DFT results

According to PET-OMat-S (machine-learned potential), neutral interstitial C (C_i) in Zn3CS (R32, no. 155) (30-site supercell, all Δμ = 0 relative to the elemental phases) has a formation energy of 1.88 eV.
According to rSCAN, the (010) surface of HfTiO4 (P21212) (5.1 Å film) has a computed band gap of 3.30 eV. Measurements on HfTiO4 (orthorhombic, Pbcn) find an optical gap of 3.42 eV (film, annealed, indirect allowed transition, XPS Hf:Ti 0.38:0.62, optical absorption).
According to r²SCAN, HgMg3Li4 (Im-3m, no. 229) has a formation energy of -0.14 eV per atom.
According to GGA-PBEsol, the (111) surface of diamond cubic elemental silicon (Fd-3m, no. 227) (6.3 Å thick hydrogen-passivated film) has a computed smallest direct gap of 1.948 eV. Experiment gives bulk Si (Fd-3m) a smallest direct gap of 3.5 eV (single crystal, approximate).